With r²SCAN ΔSCF, we obtain for a Ga atom (neighbours O at 1.84, 1.85 and 1.87 Å; H at 1.55 Å; nearest metal Zn at 2.94 Å; 1.55 Å from the defect) at interstitial H (charge -1; as H on metal; nearest metals Ga at 1.5 Å, Zn at 1.7 Å, Ga at 2.9 Å, Ga at 3.3 Å and Ga at 3.4 Å) in amorphous phase of In-Ga-Zn-O with 1:4:1 cation stoichiometry (remark: not checked against measurements; a learned potential made the glass; usually not the lowest form at this charge; without the cell's charged background, about 0.2 eV higher per unit of positive charge) a Ga 2p binding energy relative to the average for gallium in the defect-free film of -0.21 eV.

With r²SCAN+rVV10, we obtain for a free-standing HfO₂ slab (parent phase: tetragonal P42/nmc, orientation: (101), cation layers: 5) (indexed on a 3.6 × 3.6 × 5.2 Å cell, with 1 × (O replaced by 2 Cl) on each face per 45 Å² cell) (remark: not checked against measurements) a CN_eff (cation layer 1 from the surface, two-face average) of 6.0, a CN_eff (cation layer 2 from the surface, two-face average) of 6.7 and a CN_eff (cation layer 3 from the surface, two-face average) of 6.8.

With optB88-vdW on rev-vdW-DF2 geometries, we obtain for an ordered monolayer of the thiol C12H26S (R-SH → RS* + H*, R = dodecyl, H* on a surface anion) on alpha-phase Al₂O₃ with a clean exposed (0001) plane (5.11 molecules per nm², 1 per cell) (remark: not checked against measurements) an energy of reaction per attached molecule starting from the unfunctionalised substrate and the gas (negative if downhill) of -2.81 eV.

With HSE06 on r²SCAN geometries, we obtain for a Ga atom (bonded to 5 O; 3.33 Å from the defect) at an O vacancy holding two H (charge +2; as one H on metal and a hydroxyl; the missing O was bonded to 3 Ga; nearest metals Ga at 1.8 Å, Ga at 1.8 Å, Ga at 2.6 Å, Ga at 3.1 Å and Ga at 3.5 Å) in amorphous-phase Ga₂O₃ (remark: such values missed their lab check; a learned potential made the glass) a ⁷¹Ga quadrupole coupling constant (C_Q) of -20.9 MHz.

Calculations on the dissociation of SiH₂Cl* into SiHCl* and H* on Si-terminated hexagonal MoSi₂(101̄1) with harmonic transition-state theory on rev-vdW-DF2 (remark: this method missed its lab check on barriers; a pose with a barely broken bond is lower; no saddle, as the path falls straight to the products) yield a decadic logarithm of the forward rate coefficient in s⁻¹ at 200 °C of 12.1, a decadic logarithm of the forward rate coefficient in s⁻¹ at 300 °C of 12.1 and a decadic logarithm of the forward rate coefficient in s⁻¹ at 400 °C of 12.2.

Calculations on H transfer from adsorbed CpH to the Al/Sc-terminated Al₃Sc(111) surface to form adsorbed Cp with harmonic transition-state theory on RPBE//rev-vdW-DF2 yield a decadic logarithm of the forward rate coefficient in s⁻¹ at 200 °C of 10.2, a decadic logarithm of the forward rate coefficient in s⁻¹ at 300 °C of 10.7, a decadic logarithm of the forward rate coefficient in s⁻¹ at 400 °C of 11.1, a log10(k_rev/s⁻¹) at 300 °C, per site at unit coverages of 1.7 and a log10 γ at 300 °C, γ = reaction probability per gas-surface collision of -6.4.

With r²SCAN, we obtain for an In atom (bonded to 5 O; 2.77 Å from the defect) at an O vacancy (charge +2; the missing O was bonded to 3 In and 1 Zn; nearest metals Zn at 2.1 Å, In at 2.4 Å, In at 2.7 Å, In at 2.8 Å and Ga at 3.2 Å) in amorphous phase of In-Ga-Zn-O with 4:1:1 cation stoichiometry (remark: not checked against measurements; a learned potential made the glass; includes a lasting rearrangement of the glass; without the cell's charged background, about 0.2 eV higher per unit of positive charge; with the core hole its sign may differ) a ΔEB(In 1s, initial state) with respect to the pristine-film In average of 0.41 eV and an In 1s binding energy shift in the initial-state approximation, relative to the same atom without the defect of 0.32 eV.

With r²SCAN+rVV10, we obtain for NiCp2 adsorbed on β-Si3N4(0001) with 6.0 NH2 and 6.0 NH per nm² (coverage 0.67 per nm², intact) (remark: not checked against measurements) a ΔE_ads (negative means binding) of -0.52 eV.